Computed values

With PBEsol ΔSCF on r2SCAN+rVV10 geometries, we obtain for an N atom (in C4H14N3Ti; bonded to 2 H and Ti; donating an H bond to N) of the adsorbed product of the step N-Ti(NMe2)3* + NH3 → N-Ti(NH2)(NMe2)2* + HNMe2 (earlier: Ti(NMe2)4 binds at N-H and loses NMe2 as HNMe2) on β-Si3N4 (0001) facet functionalized with NH2 at 6.0/nm² and NH at 6.0/nm² (0.67 nm⁻² coverage) (remark: not checked against measurements; the product may have lower forms) a XPS chemical shift of N 1s vs. N bonded to 3 H in NH3(g) of -3.87 eV.